First-principles data

We ran HSE06 on r²SCAN+rVV10 geometries on Ca- and W-codoped o-ZrO2 (Pca2₁), Ca at 6.25% and W at 6.25% of the cation sublattice (stress-free, one quasi-random Zr28Ca2W2O64 cell, uniform polarization reversal with oxygen crossing the cation planes, through Pbcm) and found that its calculated band gap (at the transition state) is 3.94 eV.
We ran HSE06 on r²SCAN+rVV10 geometries on the Ruddlesden-Popper phase Sr5Ti4O13 ((001) film clamped to the lattice of LaNiO3, space group Ccce) (remark: not checked against measurements) and found that its calculated band gap is 3.60 eV.